Computed values

We ran r²SCAN+D3(BJ)-ATM on tetragonal TiTaC2 [P4/mmm] and found that its V/N is 11 Å3/atom.

We ran TM on rhombohedral In2Ti2N [R-3m] and found that its V/N is 16 Å3/atom.